DFT results

Calculations on an In atom (neighbours O at 2.11, 2.17, 2.21 and 2.43 Å; H at 1.74 Å; nearest metal Ga at 3.09 Å; 1.74 Å from the defect) at an O vacancy with one H 2.5 Å away (charge -1; as H on metal; the missing O was bonded to 3 In and 1 Ga; the metals nearest to the vacant site are Ga at 1.6 Å, In at 2.1 Å, In at 2.2 Å, In at 2.4 Å and In at 3.6 Å) in amorphous InGaZnO_x (In/Ga/Zn molar ratio 10/1/1) with LAK on r2SCAN geometries (remark: such values missed their lab check, which had only other elements; a learned potential made the glass; the structure isn't a minimum in HSE06; metals trap two of the electrons, and in HSE06 such forms are almost never as stable as charge +1) yield a quadrupole coupling C_Q of ¹¹⁵In of -384 MHz and a field-gradient asymmetry η of 0.83.